{"compound": "InAlP₂", "space_group": "Pmc2₁, no. 26", "method": "DFT (PBEsol)", "density [g/cm^3]": 3.720, "average distance from each atom to its closest neighbor [Å]": 2.408, "lattice parameter a [Å]": 3.995, "unit-cell parameter b [Å]": 6.925, "lattice parameter c [Å]": 6.575, "average distance between In and its 4 nearest neighbours [Å]": 2.535}
{"compound": "ZrTiBr₂", "system": "two-dimensional crystal, untwisted bilayer, Br facing a hollow of the other layer", "method": "DFT-LDA", "near-Fermi-level density of states (DOS, window half-width ≈ 0.2 eV) [states/eV per atom]": 0.606, "binding energy per unit area between the two layers [J/m²]": 0.162}
{"compound": "PdAuSn₄Bi₄", "space_group": "C2, no. 5", "system": "periodic 1/1 multilayer", "method": "DFT (PBE)", "remark": "doubtful: it includes the strain energy of another functional's geometry", "ΔEf [eV atom⁻¹]": -0.09}
{"compound": "Be₈Cu₂MgCd", "space_group": "P4̄m2, no. 115", "system": "periodic 1/1 multilayer", "method": "DFT (PBEsol)", "remark": "doubtful", "near-Fermi-level density of states (DOS, window half-width ≈ 0.4 eV) [states/eV per atom]": 0.189}
{"compound": "LaThZn₄", "space_group": "Pmmm, no. 47", "system": "periodic 1/1 multilayer", "method": "MACE-MPA-0 (machine-learned potential)", "G_VRH [GPa]": 28.62, "isotropic Young's modulus in the Voigt–Reuss–Hill (VRH) scheme [GPa]": 72.63, "isotropic Poisson ratio (VRH)": 0.269, "isotropic aggregate VP [km/s]": 3.381, "transverse elastic wave velocity in the polycrystal [km/s]": 1.901, "Debye temperature (elastic) [K]": 224.4}
{"compound": "BaSrO₄", "space_group": "Pmmn, no. 59", "system": "periodic 2/2 multilayer", "method": "DFT (PBEsol)", "ΔEf [eV atom⁻¹]": -1.97}
{"compound": "In2Al2As3Sb", "space_group": "C2", "method": "DFT (PBEsol)", "volume per atom [A^3/atom]": 26.9}
{"compound": "HgZnS₂", "space_group": "P3m1, no. 156", "method": "DFT (PBEsol)", "average electron effective mass [m_0]": 0.07}
{"compound": "Ni₂Pd₂SiGe₃", "space_group": "Pm, no. 6", "system": "periodic 2/2 multilayer", "method": "r2SCAN meta-GGA", "volume per atom [A^3/atom]": 14.4}
{"compound": "MoTe2", "system": "sheet, two layers, turned 180°, Te over Te", "method": "DFT (PBEsol)", "E_vac − E_CBM [eV]": 2.84}
{"compound": "IrO₂ (iridium(IV) oxide)", "system": "two-dimensional crystal, bilayer, 180° twist, O above subsurface O", "method": "DFT-LDA", "remark": "doubtful", "workfunction [eV]": 6.51}
{"compound": "Hf2Mo2CN3", "space_group": "P3m1", "method": "DFT-LDA", "remark": "doubtful", "near-Fermi-level density of states (DOS, window half-width ≈ 0.4 eV) [states/eV per atom]": 0.608}
{"compound": "Sb₂Se₂Te", "system": "two-dimensional crystal, bilayer, one layer rotated by 180°, Se directly above Sb", "method": "SevenNet-l3i5+D3(BJ) (machine-learned potential)", "binding energy per unit area between the two layers [J/m²]": 0.404}
{"compound": "ScTaO₄ (scandium orthotantalate)", "space_group": "Cmmm, no. 65", "method": "DFT (PBE)", "ΔEf [eV atom⁻¹]": -3.14}
{"compound": "Ga₂TeSe", "system": "two-dimensional crystal, bilayer, parallel stacking, Se over Te", "method": "PBE+D3(BJ)", "computed band gap [eV]": 0.91}
{"compound": "Al₂B₂N₂AsP", "space_group": "P3m1, no. 156", "system": "periodic 3/3 multilayer", "method": "RPBE", "average electron effective mass [m_0]": 0.28}
{"compound": "PdPtGeSi", "space_group": "P2₁, no. 4", "system": "periodic 2/2 multilayer", "method": "revPBE", "remark": "doubtful: it includes the strain energy of another functional's geometry", "ΔEf [eV atom⁻¹]": -0.50}
{"compound": "SnBiSbTe₄", "system": "two-dimensional crystal, bilayer, one layer rotated by 180°, Te directly above Sb", "method": "PW91", "remark": "doubtful", "IP [eV]": 4.90}
{"compound": "LaScAl2O6", "space_group": "P4/mmm", "system": "2 + 2 superlattice", "method": "r2SCAN meta-GGA", "ΔEf [eV atom⁻¹]": -3.44}
{"compound": "In2PAs", "space_group": "P-4m2", "method": "r2SCAN meta-GGA", "K0 [GPa]": 63}
{"compound": "ZrSnSi4C2Ge4", "space_group": "Pmm2", "system": "1 + 1 superlattice", "method": "SevenNet-0 (machine-learned potential)", "volume per atom [A^3/atom]": 19.1}
{"compound": "Mn2Fe2Pt2CoNi", "space_group": "Pm", "system": "1 + 1 superlattice", "method": "DFT (PBEsol)", "ΔEf [eV atom⁻¹]": 0.09}
{"compound": "WSeTe", "system": "sheet, two layers, turned 180°, Se over a hollow", "method": "HSE06 hybrid DFT", "computed Eg (direct) [eV]": 1.405}
{"compound": "PdRh", "space_group": "Pmmn, no. 59", "system": "periodic 2/2 multilayer", "method": "DFT (PBE)", "volume per atom [A^3/atom]": 14.7}